Task: estimate the HSE06 result for an O vacancy with 2 N in place of 2 O beside it near the interface of orthorhombic HfO2(100) on amorphous SiO2 (0.7 Å into the orthorhombic HfO2 from interface 1) (remark: one site in one model; involves a charge at which two N have bonded as N2 or its anion; the defect moves or rebonds away from this site).
Answer: total spin moment in charge state +4 0.00 Bohr magnetons

Task: estimate the HSE06 result for a Si vacancy near the interface of nitrided SiO2 on the polar faces of 4H-SiC (1.3 Å into the 4H-SiC from interface 2, the C face, (000-1), of 4H-SiC against nitrided SiO2, at a site bonded to 2 C + 2 N) (remark: one site in one model).
Answer: total spin moment in charge state -4 0.00 Bohr magnetons and d$_{min}$(N-C) across the vacancy, q = -4 3.42 Å

Q: What does HSE06 give for a missing Si atom near the interface of SiO$_{2}$ with Si(001) (model 3) (site with 4 bonded Si neighbours, 2.1 Å into Si from interface 1) (remark: one site in one model; the defect moves or rebonds away from this site; its rebonding leaves an atom further out short of a bond)?
A: The total spin moment in charge state +2 is 0.00 Bohr magnetons and the shortest Si–Si internuclear distance across the vacancy with defect charge q = +2 is 2.39 Å.

Task: estimate the HSE06 result for O interstitial near the Si(001) interface with HfSiO$_{4}$ (HfSiO$_{4}$ on the lower Si(001) face, interface 2, 0.5 Å into the Si, bonded to 3 Si for q = +2, to 2 Si for q = -2) (remark: one site in one model).
Answer: total spin moment in charge state 0 0.00 Bohr magnetons, length of the shortest bond formed by the O atom, with Si, charge state 0 1.639 Å and q$_{IAO}$(O), charge state 0 -0.89 e